First-principles data

At the WC level, Ti₂HfBa₃O₉ (Pmm2, orthorhombic) (+0.8% biaxial strain in the (001) plane) shows a me* of 0.74 m_e.
According to PBE, cubic perovskite HfCaO₃ (at 3 GPa) has a me* of 0.52 m_e.
According to PBE+D3(BJ), Sr₂K₅P₃ (Fmmm, orthorhombic) has a me* of 0.18 m_e.
According to r²SCAN, ordered Sn₀.₅Si₀.₅O₂ (P2, monoclinic) has a me* of 0.49 m_e.
At the r2SCAN+D3(BJ) level, ScInTe3 (P3m1) shows a me* of 0.47 m_e.
According to revTPSS, ScInAl2O6 (R3) (-4.5% uniaxial strain along [0001]) has a me* of 0.38 m_e.
According to RPBE, In2Al3P2As3 (R3m) (-1.5% biaxial strain in the (11-20) plane) has a me* of 0.10 m_e.
At the PBE level, Sr2ZrTiO6 (P4/mmm) shows a me* of 0.63 m_e.